DFT results

Task: estimate the GGA-PBEsol result for CrNi₂ (I4/mmm).
Answer: formation energy 0.0 eV/atom

Task: estimate the MVS result for sulfur replacing iodine in SrAcO₂I (I4mm) (1 in 5).
Answer: computed widest gap near the Fermi level 3.487 eV and computed gap between filled and empty levels 0.516 eV

Q: What does HSE06 hybrid DFT give for S substituting for N (next to 6 Y) in YLuN2 (P-3m1) (5.56% S)?
A: The computed widest gap near the Fermi level is 0.974 eV and the computed gap between filled and empty levels is 0.000 eV.

Q: What does r2SCAN meta-GGA give for the (100) surface of SrS3 (Aea2) (13.5 Å film)?
A: The surface energy is 0.3 J/m2.